Computed values

* glassy InGaZnO4, O atom (neighbours Ga at 1.85 Å (which has 3 O), Zn at 1.93 Å (4 O), In at 2.09 Å (6 O); 3.51 Å from the defect) at an O vacancy (charge +1; the missing O was bonded to 1 In, 1 Ga and 1 Zn; nearest metals Zn at 1.9 Å, Ga at 2.0 Å, In at 2.6 Å, Ga at 2.6 Å and In at 2.9 Å): HSE06 on r²SCAN geometries (remark: a learned potential made the glass; it may ionize in a larger cell; this form is never the stable one in HSE06) net s spin on the atom (in its PAW sphere) 0.003 electrons, net p spin on the atom (in its PAW sphere) 0.055 electrons
* amorphous InGaZnO_x (In/Ga/Zn molar ratio 1/3/2), O atom (neighbours Ga at 1.82 Å (which has 3 O), Zn at 2.01 Å (5 O), In at 2.18 Å (6 O), Zn at 2.47 Å (5 O); 2.62 Å from the defect) at an O vacancy holding two H (charge +1; as one H on metal and a hydroxyl; the missing O was bonded to 2 Ga and 2 Zn; nearest metals Zn at 1.7 Å, Ga at 1.9 Å, Ga at 2.3 Å, Zn at 2.5 Å and Ga at 3.4 Å): DFT (r2SCAN) (remark: a learned potential made the glass; it may ionize in a larger cell; this form is never the stable one in HSE06) net s spin on the atom (in its PAW sphere) 0.007 electrons, net p spin on the atom (in its PAW sphere) 0.045 electrons
* amorphous InGaZnO_x (In/Ga/Zn molar ratio 1/3/6), Zn atom (neighbours O at 1.95, 1.96, 1.96 and 2.13 Å; nearest metal Ga at 2.88 Å; 3.63 Å from the defect) at an O vacancy (charge +1; the missing O was bonded to 1 In, 2 Ga and 1 Zn; nearest metals Ga at 1.7 Å, Zn at 1.9 Å, In at 2.5 Å, Ga at 2.7 Å and Ga at 3.0 Å): DFT (r2SCAN) (remark: a learned potential made the glass; it may ionize in a larger cell; this form is never the stable one in HSE06) net s spin on the atom (in its PAW sphere) 0.007 electrons, net p spin on the atom (in its PAW sphere) 0.003 electrons, net d spin on the atom (in its PAW sphere) 0.000 electrons
* amorphous Ga-Zn mixed oxide with a molar Ga-to-Zn ratio of 1:2, Zn atom (neighbours O at 1.94, 1.95 and 2.01 Å; nearest metal Zn at 2.90 Å; 3.78 Å from the defect) at an O vacancy holding one H (charge 0; as H on metal; the missing O was bonded to 1 Ga and 3 Zn; nearest metals Zn at 1.7 Å, Zn at 1.9 Å, Zn at 2.3 Å, Ga at 2.7 Å and Zn at 3.3 Å): DFT (r2SCAN) (remark: a learned potential made the glass; this form is never the stable one in HSE06) net s spin on the atom (in its PAW sphere) 0.027 electrons, net p spin on the atom (in its PAW sphere) 0.027 electrons, net d spin on the atom (in its PAW sphere) 0.007 electrons
* amorphous In-Zn mixed oxide with a molar In-to-Zn ratio of 1:3, In atom (neighbours O at 2.10, 2.13, 2.16, 2.20, 2.21 and 2.30 Å; nearest metal Zn at 2.94 Å; 3.99 Å from the defect) at interstitial H (charge 0; as H on metal; nearest metals Zn at 1.6 Å, Zn at 1.7 Å, Zn at 2.8 Å, In at 2.9 Å and Zn at 3.4 Å): DFT (r2SCAN) (remark: a learned potential made the glass; the structure isn't a minimum in HSE06; this form is never the stable one in HSE06) net s spin on the atom (in its PAW sphere) -0.002 electrons, net p spin on the atom (in its PAW sphere) -0.002 electrons, net d spin on the atom (in its PAW sphere) 0.000 electrons
* glassy Ga2O3, Ga atom (neighbours O at 1.83, 1.84, 1.85 and 1.87 Å; nearest metal Ga at 3.03 Å; 4.59 Å from the defect) at an O vacancy (charge +1; the missing O was bonded to 3 Ga; nearest metals Ga at 1.9 Å, Ga at 2.2 Å, Ga at 2.3 Å, Ga at 3.3 Å and Ga at 3.4 Å): HSE06 on r²SCAN geometries (remark: a learned potential made the glass; this form is never the stable one in HSE06) net s spin on the atom (in its PAW sphere) 0.003 electrons, net p spin on the atom (in its PAW sphere) 0.003 electrons, net d spin on the atom (in its PAW sphere) 0.001 electrons
* amorphous InGaZnO_x (In/Ga/Zn molar ratio 2/1/1), O atom (neighbours Ga at 1.87 Å (which has 4 O), Zn at 1.96 Å (4 O), In at 2.20 Å (5 O); H at 2.24 Å; 2.24 Å from the defect) at an O vacancy holding two H (charge +1; as two H on metals; the missing O was bonded to 1 In, 1 Ga and 1 Zn; nearest metals Zn at 1.7 Å, Ga at 2.0 Å, In at 2.3 Å, Ga at 2.8 Å and Zn at 3.6 Å): DFT (r2SCAN) (remark: a learned potential made the glass; the structure isn't a minimum in HSE06; this form is never the stable one in HSE06) net s spin on the atom (in its PAW sphere) 0.003 electrons, net p spin on the atom (in its PAW sphere) 0.091 electrons
* amorphous In-Zn mixed oxide with a molar In-to-Zn ratio of 1:2, O atom (neighbours Zn at 1.99 Å (which has 4 O), Zn at 2.01 Å (4 O), Zn at 2.02 Å (4 O), In at 2.05 Å (5 O); 2.55 Å from the defect) at an O vacancy (charge +1; the missing O was bonded to 2 In and 1 Zn; nearest metals Zn at 1.7 Å, In at 2.1 Å, In at 2.1 Å, Zn at 2.9 Å and Zn at 3.2 Å): DFT (r2SCAN) (remark: a learned potential made the glass; this form is never the stable one in HSE06) net s spin on the atom (in its PAW sphere) 0.003 electrons, net p spin on the atom (in its PAW sphere) 0.047 electrons
* amorphous InGaZnO_x (In/Ga/Zn molar ratio 1/1/2), O atom (neighbours Ga at 1.87 Å (which has 4 O), Zn at 1.93 Å (4 O), In at 2.06 Å (3 O); 3.46 Å from the defect) at an O vacancy (charge +1; the missing O was bonded to 1 In, 1 Ga and 2 Zn; nearest metals In at 1.8 Å, Zn at 2.4 Å, Zn at 2.4 Å, Ga at 2.7 Å and Zn at 3.4 Å): LAK on r²SCAN geometries (remark: a learned potential made the glass; this form is never the stable one in HSE06) net s spin on the atom (in its PAW sphere) 0.004 electrons, net p spin on the atom (in its PAW sphere) 0.061 electrons
* amorphous Ga-Zn mixed oxide with a molar Ga-to-Zn ratio of 1:1, O atom (neighbours Ga at 1.82 Å (which has 3 O), Ga at 1.86 Å (4 O), Zn at 2.00 Å (4 O); 2.88 Å from the defect) at an O vacancy holding one H (charge 0; as H on metal; the missing O was bonded to 1 Ga and 2 Zn; nearest metals Zn at 1.5 Å, Zn at 2.1 Å, Ga at 2.7 Å, Ga at 3.0 Å and Ga at 3.4 Å): HSE06 on r²SCAN geometries (remark: a learned potential made the glass; this form is never the stable one in HSE06) net s spin on the atom (in its PAW sphere) 0.006 electrons, net p spin on the atom (in its PAW sphere) 0.077 electrons
* amorphous In-Ga oxide (In:Ga = 1:2), Ga atom (neighbours O at 1.84, 1.93, 1.93 and 1.95 Å; nearest metal Ga at 3.03 Å; 1.9 Å from the defect) at an O vacancy (charge +1; the missing O was bonded to 1 In and 2 Ga; nearest metals In at 1.9 Å, Ga at 1.9 Å, Ga at 2.3 Å, Ga at 3.1 Å and Ga at 3.7 Å): HSE06 on r²SCAN geometries (remark: a learned potential made the glass; this form is never the stable one in HSE06) net s spin on the atom (in its PAW sphere) 0.045 electrons, net p spin on the atom (in its PAW sphere) 0.048 electrons, net d spin on the atom (in its PAW sphere) 0.012 electrons
* amorphous Ga-Zn mixed oxide with a molar Ga-to-Zn ratio of 5:1, Zn atom (neighbours O at 1.99, 2.03, 2.21 and 2.42 Å; H at 1.82 Å; nearest metal Ga at 3.00 Å; 1.82 Å from the defect) at an O vacancy holding one H (charge 0; as H on metal; the missing O was bonded to 2 Ga and 1 Zn; nearest metals Ga at 1.9 Å, Ga at 2.0 Å, Zn at 2.3 Å, Ga at 3.2 Å and Ga at 3.3 Å): DFT (r2SCAN) (remark: a learned potential made the glass; it may ionize in a larger cell; this form is never the stable one in HSE06) net s spin on the atom (in its PAW sphere) 0.006 electrons, net p spin on the atom (in its PAW sphere) 0.006 electrons, net d spin on the atom (in its PAW sphere) 0.003 electrons
* amorphous InGaZnO_x (In/Ga/Zn molar ratio 3/1/2), O atom (neighbours Ga at 1.86 Å (which has 4 O), Ga at 1.88 Å (4 O), Ga at 1.89 Å (3 O); 3.09 Å from the defect) at an O vacancy holding one H (charge 0; as H on metal; the missing O was bonded to 3 In and 1 Ga; nearest metals Zn at 1.7 Å, Ga at 1.8 Å, In at 2.5 Å, Zn at 2.9 Å and Zn at 3.5 Å): DFT (r2SCAN) (remark: a learned potential made the glass; this form is never the stable one in HSE06) net s spin on the atom (in its PAW sphere) 0.007 electrons, net p spin on the atom (in its PAW sphere) 0.043 electrons
* amorphous In-Ga-Zn oxide (In:Ga:Zn = 1:1:4), Zn atom (neighbours O at 1.94, 1.99 and 2.09 Å; H at 1.80 and 1.95 Å; nearest metal Zn at 2.96 Å; 1.8 Å from the defect) at an O vacancy holding two H (charge +1; as two H on metals; the missing O was bonded to 2 In and 2 Zn; nearest metals Zn at 2.0 Å, In at 2.0 Å, Zn at 2.2 Å, In at 2.9 Å and Ga at 3.0 Å): LAK on r²SCAN geometries (remark: a learned potential made the glass; the structure isn't a minimum in HSE06; this form is never the stable one in HSE06) net s spin on the atom (in its PAW sphere) -0.007 electrons, net p spin on the atom (in its PAW sphere) -0.003 electrons, net d spin on the atom (in its PAW sphere) 0.056 electrons
* amorphous InGaZnO_x (In/Ga/Zn molar ratio 4/1/1), O atom (neighbours Ga at 1.88 Å (which has 5 O), In at 2.09 Å (4 O), In at 2.11 Å (6 O); 3.06 Å from the defect) at an O vacancy (charge +1; the missing O was bonded to 3 In and 1 Zn; nearest metals In at 2.2 Å, In at 2.3 Å, Zn at 2.6 Å, In at 2.6 Å and Ga at 3.3 Å): LAK on r²SCAN geometries (remark: a learned potential made the glass; it may ionize in a larger cell; this form is never the stable one in HSE06) net s spin on the atom (in its PAW sphere) 0.006 electrons, net p spin on the atom (in its PAW sphere) 0.039 electrons
* amorphous In-Zn mixed oxide with a molar In-to-Zn ratio of 1:1, O atom (neighbours Zn at 2.03 Å (which has 4 O), In at 2.17 Å (5 O), In at 2.31 Å (4 O), In at 2.49 Å (5 O); 3.02 Å from the defect) at an O vacancy (charge +1; the missing O was bonded to 2 In and 1 Zn; nearest metals In at 2.0 Å, Zn at 2.1 Å, In at 2.3 Å, In at 3.1 Å and Zn at 3.8 Å): LAK on r²SCAN geometries (remark: a learned potential made the glass; it may ionize in a larger cell; this form is never the stable one in HSE06) net s spin on the atom (in its PAW sphere) 0.007 electrons, net p spin on the atom (in its PAW sphere) 0.060 electrons
* amorphous InGaZnO_x (In/Ga/Zn molar ratio 5/1/6), In atom (neighbours O at 2.08, 2.13, 2.15, 2.15, 2.26 and 2.37 Å; nearest metal Zn at 3.03 Å; 3.13 Å from the defect) at interstitial H (charge 0; as H on metal; nearest metals Zn at 1.7 Å, In at 2.5 Å, Zn at 3.1 Å, In at 3.1 Å and In at 3.3 Å): HSE06 on r²SCAN geometries (remark: a learned potential made the glass; the structure isn't a minimum in HSE06; this form is never the stable one in HSE06) net s spin on the atom (in its PAW sphere) -0.002 electrons, net p spin on the atom (in its PAW sphere) -0.002 electrons, net d spin on the atom (in its PAW sphere) 0.000 electrons
* amorphous InGaZnO_x (In/Ga/Zn molar ratio 2/3/1), O atom (neighbours Ga at 1.84 Å (which has 3 O), Ga at 1.88 Å (4 O), In at 2.48 Å (6 O); 3.01 Å from the defect) at an O vacancy (charge +1; the missing O was bonded to 1 In and 2 Ga; nearest metals Ga at 1.8 Å, In at 2.3 Å, Ga at 2.6 Å, Ga at 3.4 Å and Ga at 3.8 Å): HSE06 on r²SCAN geometries (remark: a learned potential made the glass; this form is never the stable one in HSE06) net s spin on the atom (in its PAW sphere) 0.006 electrons, net p spin on the atom (in its PAW sphere) 0.062 electrons
* amorphous Ga-Zn mixed oxide with a molar Ga-to-Zn ratio of 1:5, H atom (neighbours Zn at 1.60 Å (which has 3 O), Zn at 1.86 Å (4 O); nearest O at 2.54 and 2.59 Å) at an O vacancy holding one H (charge 0; as H on metal; the missing O was bonded to 4 Zn; nearest metals Zn at 1.9 Å, Zn at 1.9 Å, Zn at 1.9 Å, Zn at 2.7 Å and Zn at 2.9 Å): HSE06 on r²SCAN geometries (remark: a learned potential made the glass; it may ionize in a larger cell; this form is never the stable one in HSE06) net s spin on the atom (in its PAW sphere) 0.020 electrons
* amorphous In-Ga mixed oxide with a molar In-to-Ga ratio of 1:1, O atom (neighbours Ga at 1.84 Å (which has 3 O), Ga at 1.88 Å (4 O), In at 2.10 Å (5 O); 3.09 Å from the defect) at an O vacancy (charge +1; the missing O was bonded to 3 Ga; nearest metals Ga at 1.8 Å, Ga at 2.5 Å, Ga at 2.7 Å, In at 3.0 Å and Ga at 3.3 Å): HSE06 on r²SCAN geometries (remark: a learned potential made the glass; it may ionize in a larger cell; this form is never the stable one in HSE06) net s spin on the atom (in its PAW sphere) 0.010 electrons, net p spin on the atom (in its PAW sphere) 0.032 electrons
* amorphous In-Zn mixed oxide with a molar In-to-Zn ratio of 1:5, In atom (neighbours O at 2.10, 2.13, 2.18, 2.25 and 2.30 Å; H at 2.05 Å; nearest metal Zn at 2.72 Å; 2.05 Å from the defect) at interstitial H (charge 0; as H on metal; nearest metals Zn at 1.8 Å, In at 2.0 Å, Zn at 2.8 Å, Zn at 2.9 Å and Zn at 3.0 Å): HSE06 on r²SCAN geometries (remark: a learned potential made the glass; the structure isn't a minimum in HSE06; this form is never the stable one in HSE06) net s spin on the atom (in its PAW sphere) -0.007 electrons, net p spin on the atom (in its PAW sphere) 0.013 electrons, net d spin on the atom (in its PAW sphere) 0.017 electrons
* amorphous InGaZnO_x (In/Ga/Zn molar ratio 1/4/1), Zn atom (neighbours O at 1.98, 2.02, 2.07, 2.09 and 2.26 Å; nearest metal Zn at 2.87 Å; 4.93 Å from the defect) at an O vacancy (charge +1; the missing O was bonded to 1 In and 2 Ga; nearest metals In at 1.4 Å, Ga at 1.8 Å, Ga at 3.2 Å, Ga at 3.3 Å and Ga at 3.4 Å): LAK on r²SCAN geometries (remark: a learned potential made the glass; this form is never the stable one in HSE06) net s spin on the atom (in its PAW sphere) 0.003 electrons, net p spin on the atom (in its PAW sphere) 0.003 electrons, net d spin on the atom (in its PAW sphere) 0.002 electrons
* amorphous InGaZnO_x (In/Ga/Zn molar ratio 1/2/1), O atom (neighbours Ga at 1.81 Å (which has 3 O), Ga at 1.84 Å (4 O); 2.44 Å from the defect) at interstitial H (charge 0; as H on metal; nearest metals Ga at 1.7 Å, Ga at 2.7 Å, In at 2.9 Å, Ga at 3.0 Å and Ga at 3.1 Å): DFT (r2SCAN) (remark: a learned potential made the glass; this form is never the stable one in HSE06) net s spin on the atom (in its PAW sphere) 0.003 electrons, net p spin on the atom (in its PAW sphere) 0.215 electrons
* amorphous In-Ga-Zn oxide (In:Ga:Zn = 4:2:3), O atom (neighbours Zn at 1.89 Å (which has 4 O), Zn at 2.00 Å (4 O), In at 2.11 Å (4 O), In at 2.35 Å (6 O); 3.77 Å from the defect) at an O vacancy holding one H (charge 0; as H on metal; the missing O was bonded to 2 In and 1 Zn; nearest metals In at 1.8 Å, Zn at 2.0 Å, In at 2.2 Å, In at 3.5 Å and Ga at 3.5 Å): HSE06 on r²SCAN geometries (remark: a learned potential made the glass; it may ionize in a larger cell; this form is never the stable one in HSE06) net s spin on the atom (in its PAW sphere) 0.007 electrons, net p spin on the atom (in its PAW sphere) 0.058 electrons